Simulation summary

crystal  system  functional  remark  activation energy from the adsorbed reactant [eV]
Rh(CH<sub>2</sub>CHCH<sub>2</sub>)(CO)<sub>2</sub>* → Rh(CH<sub>2</sub>CHCH)(CO)<sub>2</sub>* + H* on Si-terminated RhSi(011) (MnP type, b < a < c) with 20.2 Rh nm⁻² preadsorbed  1.58 nm² cell  optB88-vdW//rev-vdW-DF2  the same calculation in rev-vdW-DF2 missed its lab check on clean surfaces' barriers; an adsorbed state may be short-lived; it may split as it lands; the barrier may be too high, as the path starts above the reactants' lowest state  0.99
reaction SiH2SiH2* → 2 SiH2* on Ni-terminated δ-Ni2Si(100) (axes b < a < c) precovered with 13.4 Si per nm²  1.05 nm² cell  optB88-vdW//rev-vdW-DF2  the same calculation in rev-vdW-DF2 missed its lab check on clean surfaces' barriers; the surface itself rearranges; the barrier may be too high, as the path starts above the reactants' lowest state; the saddle has no imaginary mode on a rigid slab  1.00
reaction Ir(EtCp)(chd)* → Ir(cyclo[C(CHCH3)CHCHCHCH])(chd)* + H* on Ir(111) precovered with 3.7 NH per nm²  1.61 nm² cell, chd: 1,3-cyclohexadiene  optB88-vdW//rev-vdW-DF2  the same calculation in rev-vdW-DF2 missed its lab check on clean surfaces' barriers; the layer has a lower arrangement that the search missed; the search may have missed a lower arrangement of the layer  1.34
reaction Co(acac)3* → Co(acac)2* + acac* on Co/Si-terminated CoSi(100) precovered with 2.6 CH3 per nm²  1.56 nm² cell, acac: acetylacetonate  rev-vdW-DF2  this method missed its lab check on clean surfaces' barriers; the surface itself rearranges; DFT didn't follow the whole path; an earlier saddle may be higher  1.11